First-principles data

| Crystal | Space group | experiment | Method | Result |
|---|---|---|---|---|
| RbMn2ScTe4 | Cmme | - | r2SCAN+rVV10 | V/N 37 A^3/atom |
| Sc10Al3Sn3 | P-62m | - | DFT (PBE) | ρ 4.03 g/cc; cohesive energy of the solid 4.31 eV atom⁻¹; Fermi-level density of states 0.82 per eV per atom |
| NaCu2P | C2/m, No. 12 | - | DFT (PBEsol) | ρ 4.42 g/cc; Fermi-level density of states 0.02 per eV per atom |
| Sb6O5Cl8 | P1 | - | r2SCAN+D4 | theoretical E_g (direct) 3.34 eV |
| IrZn3 | P63/mmc, No. 194 | - | r2SCAN meta-GGA | total magnetic moment per atom 0.0 μB per atom |
| CaYMoO4 | Imma | - | r2SCAN+U | total magnetic moment per atom 0.0 μB per atom |
| CoBC4N4 | C2/c, No. 15 | - | r2SCAN meta-GGA | ε_∞ 9.06; lowest Γ-point optical vibrational wavenumber 90 cm^-1; maximum zone-center phonon frequency with LO-TO splitting 2259 cm^-1 |
| iridarsenite (IrAs2) | P21/c, No. 14 | optical gap = 1.0 eV (298 K, approximate) | HSE06 hybrid DFT | theoretical band gap 1.3 eV |